Computed values

interstitial H in amorphous In-Ga-Zn oxide (In:Ga:Zn = 3:1:2), charge -1, with H bonded to Ga at 1.58 Å, In at 2.23 Å, and 2.64 Å from the nearest O
functional: DFT (r2SCAN)
remark: a learned potential made the glass; this method's wavenumbers just missed their lab check
highest harmonic wavenumber of H: 1837 cm-1
Bader charge of H: -0.43 e

Zr at the Σ9 (114)[1-10] symmetric tilt grain boundary in bcc Mo, substituting for Mo 2.1 Å from the boundary plane, one solute atom per 0.84 nm²
functional: DFT (r2SCAN)
remark: this method missed its lab check
segregation energy from a substitutional site in bulk Mo (negative if bound): -0.21 eV

the reaction CH2CHCHCHCHCH* → CH2CHCHCCHCH* + H* on Cu(111)
functional: rev-vdW-DF2
C-H distance in the transition state (breaking bond): 1.78 Å
magnitude of the transition state's imaginary frequency (rigid slab): 1051 cm-1
net Bader charge on the adsorbate in the transition state: -0.89 e
zero-point correction to the forward barrier: -0.18 eV

hexagonal CdSe, Sb dopant on a Cd site
functional: r2SCAN+rVV10
Bader charge of the Sb atom (defect charge +2): 1.10 e
Bader charge of the Sb atom (defect charge +1): 1.03 e

Rh adatom on free-standing single-layer 1H-MoS₂ with a 21.8° tilt boundary of 5- and 7-fold rings containing Mo-Mo bonds, where it lands, in a periodic sheet of 120 atoms
functional: r2SCAN+rVV10
remark: the cell has a second, opposite boundary; the spin state depends on the k-mesh
highest filled level relative to the vacuum (on the atom's side): -5.45 eV
lowest empty level relative to the vacuum (on the atom's side): -5.31 eV

substitutional defect C_S in an unsupported GaS sheet one monolayer thick
functional: hybrid DFT (HSE06)
remark: such values missed their lab check
transition level above valence band (+1/0): 0.20 eV
transition level below conduction band (+1/0): 3.04 eV
transition level relative to the vacuum level (+1/0): -6.58 eV
transition level above valence band (0/-1): 1.86 eV
transition level below conduction band (0/-1): 1.37 eV
transition level relative to the vacuum level (0/-1): -4.91 eV

diamond (C), N at an interstitial site, charge +1, no free-carrier scattering, 1e20 defects/cm³
functional: r2SCAN + T-matrix and Boltzmann transport
remark: this method missed its lab check on dopants that give free carriers
lattice thermal conductivity at 300 K (free paths limited by boundaries to 20 nm): 59.6 W/(m K)
lattice thermal conductivity at 300 K (free paths limited by boundaries to 100 nm): 148 W/(m K)
lattice thermal conductivity at 300 K (free paths limited by boundaries to 1000 nm): 263 W/(m K)

monoclinic ZrHfO₄ (Pc, no. 7), C–N defect pair (C_O–N_O), an ordered alloy, in its lowest form at each charge
functional: hybrid DFT (HSE06)
remark: not checked against measurements
transition level above valence band (+1/0): 3.60 eV
pressure coefficient of the transition level's height above the valence band (+1/0): -15 meV/GPa
pressure coefficient of the transition level's depth below the conduction band (+1/0): 26 meV/GPa

gaseous LaEtCl2, name: dichloro(ethyl)lanthanum
functional: ωB97M-V//ωB97X-D3(BJ)
La 6s share of the extra electron's orbital in the relaxed anion: 41 %
La 5d share of the extra electron's orbital in the relaxed anion: 38 %
share of the extra electron's orbital in the relaxed anion that lies outside the free atoms' occupied shells: 20 %
root-mean-square radius of the extra electron's orbital in the relaxed anion: 2.5 Å

Si₅₂N₅₆H₁₆ supercell representing Si-rich amorphous SiN:H with 13 at% H, reaction Si-N + H2O → Si-OH + H-N of one molecule with one Si-N bond, lowest found in a search over such bonds
functional: r2SCAN+rVV10
remark: barely checked against measurements; the glass is a bond-switching model; probably about 0.2 eV too low, to judge by coupled cluster on molecules
transition-state energy (relative to the free gas and the empty glass): -0.21 eV

Al(111) with 0.9 Cl/nm² on the terrace, etch step *AlCl2 + *Cl → AlCl3(g) (the Al is an adatom, and takes Cl from the terrace), 1.10 nm² cell
functional: RPBE//r2SCAN+rVV10
remark: not checked against measurements
activation barrier: 0.09 eV
reverse barrier (from the adsorbed products): 0.34 eV
overall barrier (largest rise from any state to a later one, desorption included): 0.42 eV

InGaZnO₄ (amorphous), O atom (bonded to 1 In, 1 Ga and 2 Zn; 3.49 Å from the defect) at an O vacancy holding one H (charge -1; as H on metal; the missing O was bonded to 2 In and 1 Zn; nearest metals In at 2.0 Å, In at 2.1 Å, Zn at 2.4 Å, Ga at 2.8 Å and Ga at 2.9 Å)
functional: DFT (r2SCAN)
remark: not checked against measurements; a learned potential made the glass; metals trap two of the electrons, and in HSE06 such forms are almost never as stable as charge +1; without the cell's charged background, about 0.2 eV higher per unit of positive charge; with the core hole its sign may differ
initial-state O 1s binding-energy shift (relative to its element's mean in the defect-free film): -0.82 eV
initial-state O 1s binding-energy shift (relative to the same atom without the defect): -0.04 eV